HSE12s gives a zircon-type GdO4V(100) slab (7.2 Å film) a calculated band-gap energy of 4.88 eV.
vdW-DF3-opt1 predicts that a neutral Cu interstitial in Pb4SnS5 in C2/m (30-atom cell, from the pure elements) (remark: doubtful: it includes the strain energy of another functional's geometry) has a formation energy of 1.41 eV.
r2SCAN+rVV10 gives a BaBr3Rb(100) slab in Pmmn, #59 (12.2 Å film) a surface formation energy of 0.31 J/m2.
GGA-PBEsol predicts that S3SnSr2 in C2/c, #15 (remark: doubtful) has a hole eff. mass (directional harmonic avg.) of 0.476 m0.
GGA-PBEsol gives Ag3MgZn3 in P6_3/m, #176 a calculated band-gap energy of 0.00 eV.
DD-PBE0 predicts that a Fe_Pd center in BaLa2O5Pd in P4/mbm, #127 (1 in 4) has a calculated max. energy gap near E_F of 3.327 eV, a calculated energy of the lowest unoccupied state relative to the highest occupied state of 3.327 eV, a net spin magnetisation per cell of 2 Bohr magnetons and a maximum atom-resolved spin moment of 1.961 Bohr magnetons.
BEEF-vdW gives a Hf_Sc^0 center in HfN4ScZr2 in P2/m, #10 (32-atom cell, from the pure elements) (remark: doubtful: it includes the strain energy of another functional's geometry) a formation energy of 0.58 eV.
BEEF-vdW gives an Al2GaV5(100) slab in I4/mmm, #139 (9.1 Å film) a density of electronic states g(E) within roughly 0.2 eV on either side of the Fermi level of 0.915 states/eV per atom.